First-principles data

## ThCr2Si2 (I4/mmm), (001) plane strained biaxially by +3%, remaining dimensions unchanged
GGA-PBEsol results
nearest-neighbor distance averaged over all atoms: 2.614 Å
minimum first-shell coordination distance d_min of Th: 3.186 Å
largest Th–ligand distance in the first coordination shell: 3.316 Å

## Hf3Se5S, two-dimensional (2D) nanosheet
GGA-PBE results
electron effective mass m*: 0.35 m0

## marcasite iron disulfide
MS2 results
calculated direct band gap: 1.874 eV

## MnSnCl6 (R3), +2% biaxial strain in the (0001) plane
rev-vdW-DF2 results
electron effective mass m*: 1.13 m0

## Sn2ZnO3, sheet, +4% biaxial strain in its plane
HSE03 results
calculated band gap: 2.9 eV

## HfSn2GeO8 (Cm)
vdW-DF2 results
calculated band gap: 0.8 eV

## HfPtSe2Te2, two-dimensional (2D) nanosheet
DFT-LDA results
electronic DOS in a window of about ±0.2 eV centered on the Fermi energy: 0.190 states/eV per atom

## Sr2TiHfO6 (P4/mmm)
GGA-PBE results
cell volume per atom: 13 A^3/atom

## CuAu-ordered InGaSb2 (P-4m2)
GGA-PBEsol results
cell length a: 4.468 Å
unit-cell parameter c: 6.324 Å
ρ: 5.631 g/cm3
nearest-neighbor distance averaged over all atoms: 2.707 Å
minimum first-shell coordination distance d_min of Sb: 2.675 Å
largest Sb–ligand distance in the first coordination shell: 2.801 Å

## Ta3V7C6 (P-62m)
SCAN results
remark: doubtful: it includes the strain energy of another functional's geometry
formation enthalpy: -0.3 eV/atom

## Pb3Si2C3 (Pm)
PET-MAD-S 1.6 (machine-learned potential) results
cell volume per atom: 22 A^3/atom

## Mo3IrCuAl3 (P3m1), biaxially strained by +2% in the (0001) plane
r²SCAN results
electronic DOS in a window of about ±0.2 eV centered on the Fermi energy: 0.462 states/eV per atom